First-principles data

| Formula | Space group | System | Method | Remark | Result |
|---|---|---|---|---|---|
| Nb5Zn | P-62m | on the lattice of Zr5Zn | r2SCAN meta-GGA | - | density of states within about 0.2 eV of the Fermi energy 1.325 states/eV per atom |
| Au1 Sb1 Se2 | R$\bar{3}$m | in the unit cell of InSbSe$_{2}$ | DFT (PBEsol) | - | density of states within about 0.2 eV of the Fermi energy 0.346 states/eV per atom; average Fermi velocity 7.007 10⁵ m/s |
| A15 trichromium silicide | - | -1.2% (001) biaxial strain | DFT-LDA | - | density of states within about 0.2 eV of the Fermi energy 0.659 states/eV per atom |
| Mg1 Sr1 Zn2 | R3m | - | optPBE-vdW | - | density of states within about 0.2 eV of the Fermi energy 0.596 states/eV per atom; average Fermi velocity 5.692 10⁵ m/s |
| AuGaSSe | P63mc | - | HSE06+D3(BJ) | - | density of states within about 0.2 eV of the Fermi energy 0.558 states/eV per atom |
| In3 P1 S1 Te1 | P3m1 | - | rev-vdW-DF2 | doubtful | density of states within about 0.2 eV of the Fermi energy 0.290 states/eV per atom |
| B1 In4 P1 Sb4 | R3m | - | r2SCAN meta-GGA | - | density of states within about 0.2 eV of the Fermi energy 0.116 states/eV per atom |
| NbMoCuAl5 | Pmm2 | - | DFT (PBEsol) | - | density of states within about 0.2 eV of the Fermi energy 0.333 states/eV per atom; G$_{Hill}$ 98.46 GPa; Hill-averaged Young's modulus 240.7 GPa; VRH Poisson's ratio 0.222; longitudinal sound velocity v$_{l}$ (polycrystalline) 7.128 km/s; isotropic aggregate V$_{S}$ 4.260 km/s |
| C1 Ca1 Sn1 Y2 | P4/mmm | - | vdW-DF3-opt2 | - | density of states within about 0.2 eV of the Fermi energy 0.130 states/eV per atom |
| Cu2 In1 La2 | Immm | - | HSE12s | - | density of states within about 0.2 eV of the Fermi energy 0.641 states/eV per atom |
| In2SnBi2 | C2/m | +1% biaxial strain in the (100) plane | r2SCAN meta-GGA | doubtful | density of states within about 0.2 eV of the Fermi energy 0.395 states/eV per atom; ΔE vs. the undeformed cell 1.055 meV atom⁻¹ |
| ZrNb3C2N2 | P3m1 | on the lattice of TaNb3C2N2 | HSE06 hybrid DFT | - | density of states within about 0.2 eV of the Fermi energy 0.453 states/eV per atom |
| IrNiCu2Al4 | Pmmm | - | HSE06 hybrid DFT | - | density of states within about 0.2 eV of the Fermi energy 0.255 states/eV per atom |
| Pd2 Ti3 W1 | Cmmm | under an applied pressure of 3 GPa | DFT-LDA | - | density of states within about 0.2 eV of the Fermi energy 0.904 states/eV per atom |
| Nb1 Ru2 Ta2 W1 | Cmmm | under uniaxial strain of +3% in the [001] direction, other dimensions fixed | HSE06 hybrid DFT | - | density of states within about 0.2 eV of the Fermi energy 0.457 states/eV per atom; ΔE vs. the undeformed cell 19.62 meV atom⁻¹; uniaxial stress (+ tensile, − compressive) 12.26 GPa |
| Cd2SnSiAs4 | I-42m | - | SG4 | - | density of states within about 0.2 eV of the Fermi energy 0.106 states/eV per atom |